| Compound | Space group | System | Theory | Remark | E_f [eV] |
|---|---|---|---|---|---|
| C15 Co2Ti | No. 227 | neutral vacancy on the Ti sublattice, 24-atom supercell, Co-rich conditions | GGA-PBEsol | - | 2.08 |
| As5In6P | No. 8 | neutral vacancy on the In sublattice (site 5 of 6), 36-atom simulation cell, with respect to the elemental phases | r²SCAN | - | 3.99 |
| Al2As4Ga3Sb | No. 160 | neutral vacancy on the Ga sublattice (site 1 of 3), 30-atom simulation cell, with respect to the elemental phases | GGA-PBEsol | - | 1.59 |
| MoS6W2 | - | neutral vacancy on the Mo sublattice in a sheet, 36-atom simulation cell, with respect to the elemental phases | r²SCAN | - | 7.00 |
| Mg2Zn3O5 | R3m | neutral Zn-on-Mg antisite (site 2 of 2), 30-atom cell, from the pure elements | WC | doubtful: it includes the strain energy of another functional's geometry | 2.23 |
| GeSb2SeTe3 | - | neutral vacancy on the Ge sublattice in a sheet, 28-atom simulation cell, with respect to the elemental phases | GGA-PBE | - | 1.36 |
| CGe3Si4 | No. 6 | neutral vacancy on the Si sublattice (site 1 of 8), 32-atom simulation cell, with respect to the elemental phases | PW91 | doubtful: it includes the strain energy of another functional's geometry | 1.40 |
| Al2As6Ga3In | No. 156 | neutral Al self-interstitial, 36-atom simulation cell, with respect to the elemental phases | AM05 | doubtful: it includes the strain energy of another functional's geometry | 2.76 |
| ordered MoS1.5Te0.5 | No. 156 | neutral S-on-Mo antisite (next to 3 S and 3 Te), 24-atom simulation cell, with respect to the elemental phases | PBE+D3(BJ) | - | 4.07 |
| LaNiSi | I41md | neutral Ni vacancy, 30-atom cell, from the pure elements | r²SCAN | doubtful: it includes the strain energy of another functional's geometry | 1.22 |
| HfTi3N4 | C2/m | neutral O interstitial, 32-atom cell, from the pure elements | MACE-MPA-0 (machine-learned potential) | - | 0.71 |
| Ba2LaO6Ta | No. 148 | neutral Ta self-interstitial, 30-atom simulation cell, with respect to the elemental phases | RPBE | doubtful: it includes the strain energy of another functional's geometry | 6.71 |
| CGe3 | No. 156 | neutral vacancy on the Ge sublattice (site 6 of 6), 32-atom supercell, C-rich conditions | r²SCAN | doubtful: it includes the strain energy of another functional's geometry | 0.85 |
| BaO8P2Sr2 | No. 166 | neutral vacancy on the Sr sublattice, 26-atom simulation cell, with respect to the elemental phases | PET-OMat-S (machine-learned potential) | - | 8.97 |
| In4AlP4As | Cm | neutral As interstitial, 30-atom cell, from the pure elements | DFT-LDA | doubtful: it includes the strain energy of another functional's geometry | 1.97 |
| sodium yttrium sulfide (NaYS2) | No. 166 | neutral Na self-interstitial, 28-atom simulation cell, with respect to the elemental phases | GGA-PBEsol | - | 1.37 |
| FeO3Sc | No. 155 | neutral vacancy on the Sc sublattice, 40-atom simulation cell, with respect to the elemental phases | GGA-PBEsol | doubtful | 8.21 |
| MgMn4O6 | P-1 | neutral F interstitial, 33-atom cell, from the pure elements | GGA-PBEsol | - | -2.34 |
| PbO-type iron monotelluride | - | neutral Fe self-interstitial, 32-atom supercell, Te-rich conditions | PET-OMat-S (machine-learned potential) | doubtful: it includes the strain energy of another functional's geometry | 0.73 |
| Hf3ZrSi4Se2S2 | Cm | neutral Hf vacancy (next to 4 S, 1 Se and 4 Si), 48-atom cell, from the pure elements | r²SCAN | doubtful | 5.19 |
| Mg5ZnO6 | Amm2 | neutral Mg vacancy (site 2 of 5), 48-atom cell, from the pure elements | revPBE+D3(BJ) | doubtful: it includes the strain energy of another functional's geometry | 8.79 |
| orthorhombic osmium diboride | No. 59 | neutral vacancy on the Os sublattice, 24-atom supercell, Os-rich conditions | PET-MAD-S 1.6 (machine-learned potential) | - | 3.76 |
| BaFeNiAl9 | P-6m2 | neutral Fe-on-Al antisite (next to 8 Al and 2 Fe), 24-atom cell, from the pure elements | GGA-PBEsol | - | 1.32 |
| ordered In0.75Ga0.25Se | No. 156 | neutral interstitial H atom, 32-atom simulation cell, with respect to the elemental phases | DFT-LDA | doubtful: it includes the strain energy of another functional's geometry | 1.06 |